DFT results

Si2BON3 (space group Pmn2_1) by r2SCAN -> total magnetic moment per atom 0.00 Bohr magnetons per atom
RbXeBr3 (space group P213) by r²SCAN+rVV10 -> E_f -0.74 eV per atom
Cs2CuInCl6 (space group Cmcm) by r²SCAN+rVV10 -> total magnetic moment per atom 0.00 Bohr magnetons per atom
SrTa2O6 (space group P-31m) by HSE06 -> theoretical Eg (direct) 6.05 eV [lab value: SrTa2O6 (orthorhombic, Pnma): band gap = 4.4 eV]
NaLiTiO3 (space group C2/c) by HSE06 -> theoretical Eg (direct) 5.35 eV
NbCo3B2 (space group P6_422), spin-restricted by PBE -> atomic volume 9.8 Å3/atom
GdAuGa (space group Pnma) by r2SCAN -> Young's modulus of elasticity 123 GPa
Mg4Ag5Cd (space group P4/mmm) by r2SCAN -> total magnetic moment per atom 0.00 Bohr magnetons per atom